HSE06 run on wurtzite GaN (space group #186), defect pair of a substitutional F impurity at the N site and a substitutional F impurity at the N site, charge +1, spin 1/2, about C1 symmetry, nucleus: Ga with 3 N at 1.97 to 1.99 Å and 1 Ga at 2.51 Å, 3.13 Å from the atom with the most spin (remark: this charge is never the stable one; the isotropic part lacks core polarization) finished: ⁶⁹Ga principal hyperfine coupling constant (smallest in magnitude) = 54.0 MHz, gallium-69 hyperfine parameter along the principal axis of second-strongest coupling = 64.9 MHz, ⁶⁹Ga A-tensor eigenvalue of largest magnitude = 123 MHz
HSE06 run on InGaZnO4 (space group P2/m), W on In's site next to Zn on Ga's site, Ga and Zn ordered in rows, charge +1, spin 1/2, on the In site with 6 O at a mean 2.19 Å, about C1 symmetry, nucleus: Ga with 5 O at 1.84 to 2.12 Å, 3.63 Å from the atom with the most spin (remark: the isotropic part lacks core polarization) finished: ⁶⁹Ga principal hyperfine coupling constant (smallest in magnitude) = 30.2 MHz, gallium-69 hyperfine parameter along the principal axis of second-strongest coupling = 30.3 MHz, ⁶⁹Ga A-tensor eigenvalue of largest magnitude = 35.2 MHz
HSE06 run on beta-Ga2O3, defect pair of a substitutional N impurity at the O site and a substitutional Mg impurity at the Ga site, charge +3, spin 1/2, on the O site with 3 Ga at a mean 1.91 Å and the Ga site with 6 O at a mean 2.00 Å, about C1 symmetry, nucleus: Ga with 6 O at 1.89 to 2.25 Å, 3.01 Å from the atom with the most spin (remark: the isotropic part lacks core polarization) finished: ⁶⁹Ga principal hyperfine coupling constant (smallest in magnitude) = 6.45 MHz, gallium-69 hyperfine parameter along the principal axis of second-strongest coupling = 6.48 MHz, ⁶⁹Ga A-tensor eigenvalue of largest magnitude = 9.48 MHz
HSE06 run on zinc-blende GaAs (space group #216), defect pair of an As monovacancy and Ga on the As site, charge +2, spin 1/2, about Cs symmetry, nucleus: Ga with 4 As at 2.45 to 2.47 Å, 6.15 Å from the atom with the most spin, mean of 2 alike (remark: probably depends on the cell's size; the isotropic part lacks core polarization) finished: ⁶⁹Ga principal hyperfine coupling constant (smallest in magnitude) = 11.8 MHz, gallium-69 hyperfine parameter along the principal axis of second-strongest coupling = 12.7 MHz, ⁶⁹Ga A-tensor eigenvalue of largest magnitude = 31.9 MHz
HSE06 run on zinc-blende GaP (space group F-43m), Ru on Ga's site, charge -1, spin 1, about C3v symmetry, nucleus: Ga with 4 P at 2.37 to 2.38 Å, 3.73 Å from the atom with the most spin, mean of 3 alike (remark: the ground state is unsure; the isotropic part lacks core polarization) finished: ⁶⁹Ga principal hyperfine coupling constant (smallest in magnitude) = -12.9 MHz, gallium-69 hyperfine parameter along the principal axis of second-strongest coupling = -13.4 MHz, ⁶⁹Ga A-tensor eigenvalue of largest magnitude = -15.6 MHz